When TaCu2Zn in P4/mmm is calculated with r²SCAN, the volume-normalized absorption cross section of a small nanosphere in water (400–700 nm) is 21 μm²/μm³ and the volume-normalized absorption cross section of a small nanosphere in water (700–1350 nm) is 4.2 μm²/μm³. When Pt4Cu3Ga in I4/mmm is calculated with r²SCAN, the volume-normalized absorption cross section of a small nanosphere in water (400–700 nm) is 16 μm²/μm³ and the volume-normalized absorption cross section of a small nanosphere in water (700–1350 nm) is 5.3 μm²/μm³.